Calculated properties

With r²SCAN+rVV10, we obtain for tetragonal (P42/nmc) HfO2 with N on 3.12% of the anion sites and compensating vacancies on 1.56% of the O sites (clamped to the polar phase's (111) plane at -2% biaxial strain, in its own lowest orientation, Hf32O61N2 cell) (remark: the tetragonal cell is distorted, and is tetragonal only on average) a mean Born effective charge of Hf of 5.18 e, a mean Born effective charge of O of -2.61 e and a mean Born effective charge of N of -3.23 e.
Calculations on monoclinic (P21/c) HfO2 with uncompensated vacancies on 1.56% of the O sites (clamped to the polar phase's (111) plane at -2% biaxial strain, in its own lowest orientation, Hf32O63 cell) with r²SCAN+rVV10 (remark: the monoclinic phase is strongly distorted) yield a mean Born effective charge of Hf of 5.13 e and a mean Born effective charge of O of -2.61 e.
Calculations on Hf₀.₅Zr₀.₅O₂ (T phase, P42/nmc symmetry) (film constrained in plane to the (111) net of the polar phase, biaxially strained by -1%, own lowest-energy orientation, alloy modeled by one Hf₁₆Zr₁₆O₆₄ SQS) with r²SCAN+rVV10 yield a mean Born effective charge of Hf of 5.32 e, a mean Born effective charge of Zr of 5.41 e and a mean Born effective charge of O of -2.68 e.
Calculations on undoped tetragonal HfO₂ (P42/nmc) with charge-uncompensated vacancies on 4.69% of O sites (σ = 0, Hf₃₂O₆₁ supercell) with r²SCAN+rVV10 (remark: the cell is held, and may deform if free) yield a mean Born effective charge of Hf of 5.14 e and a mean Born effective charge of O of -2.70 e.
With r²SCAN+rVV10, we obtain for O-deficient orthorhombic Pca2_1 Hf₀.₇₅Zr₀.₂₅O₂ with uncompensated vacancies on 6.25% of the O sites (unstressed, disorder represented by a single Hf₂₄Zr₈O₆₀ quasirandom cell) a mean Born effective charge of Hf of 5.24 e, a mean Born effective charge of Zr of 4.67 e and a mean Born effective charge of O of -2.72 e.
With r²SCAN+rVV10, we obtain for O-deficient, N-doped tetragonal HfO₂ (P42/nmc) with 3.12% N on anion sites and 1.56% compensating vacancies on O sites (σ = 0, Hf₃₂O₆₁N₂ supercell) (remark: the tetragonal cell is distorted, and is tetragonal only on average; the atoms moved further after the cell was relaxed, which leaves some stress) a mean Born effective charge of Hf of 5.23 e, a mean Born effective charge of O of -2.64 e and a mean Born effective charge of N of -3.22 e.
Calculations on polar orthorhombic HfO₂ (No. 29) with 9.38% of the anions replaced by N and 4.69% of the O sites vacant to balance charge (σ = 0, Hf₃₂O₅₅N₆ supercell) with r²SCAN+rVV10 yield a mean Born effective charge of Hf of 5.13 e, a mean Born effective charge of O of -2.64 e and a mean Born effective charge of N of -3.18 e.
Calculations on polar orthorhombic HfO₂ (space group Pca2₁) ((111) thin film under -2% biaxial strain) with r²SCAN+rVV10 yield a mean Born effective charge of Hf of 5.21 e and a mean Born effective charge of O of -2.60 e.
With r²SCAN+rVV10, we obtain for Hf₀.₂₅Zr₀.₇₅O₂ (T phase, P42/nmc symmetry) (unstressed, disorder represented by a single Zr₂₄Hf₈O₆₄ quasirandom cell) a mean Born effective charge of Hf of 5.35 e, a mean Born effective charge of Zr of 5.43 e and a mean Born effective charge of O of -2.70 e.
With r²SCAN+rVV10, we obtain for monoclinic (P21/c) Hf0.5Zr0.5O2 with N on 9.38% of the anion sites and compensating vacancies on 4.69% of the O sites (stress-free, one quasi-random Hf16Zr16O55N6 cell) a mean Born effective charge of Hf of 5.15 e, a mean Born effective charge of Zr of 5.10 e, a mean Born effective charge of O of -2.64 e and a mean Born effective charge of N of -3.14 e.
Calculations on undoped tetragonal Hf₀.₅Zr₀.₅O₂ (P42/nmc) with charge-uncompensated vacancies on 1.56% of O sites (film constrained in plane to the (111) net of the polar phase, biaxially strained by 0%, own lowest-energy orientation, alloy modeled by one Hf₁₆Zr₁₆O₆₃ SQS) with r²SCAN+rVV10 yield a mean Born effective charge of Hf of 5.36 e, a mean Born effective charge of Zr of 5.27 e and a mean Born effective charge of O of -2.70 e.
Calculations on tetragonal (P42/nmc) Hf0.5Zr0.5O2 with uncompensated vacancies on 1.56% of the O sites (stress-free, one quasi-random Hf16Zr16O63 cell) with r²SCAN+rVV10 yield a mean Born effective charge of Hf of 5.36 e, a mean Born effective charge of Zr of 5.28 e and a mean Born effective charge of O of -2.70 e.